Simulation summary

Q: What does r²SCAN give for Ti6WGa5 [C2/m]?
A: The unscreened plasma energy of free electrons is 2.50 eV, the least unscreened plasma energy over polarisations is 2.23 eV, the lowest plasmon is 17.27 eV, the sunlight absorbed by an opaque piece is 44 %, the daylight through a 10 nm film is 20 % and the width of hyperbolic range is 0.00 eV.

Task: estimate the r²SCAN result for Pd4InAl3 [R-3m].
Answer: unscreened plasma energy of free electrons 7.63 eV, least unscreened plasma energy over polarisations 7.30 eV, lowest plasmon 2.26 eV, width of clear window above plasmon 0.00 eV, plasmonic quality −ε1/ε2 at 633 nm 3.7 and sunlight absorbed by an opaque piece 27 %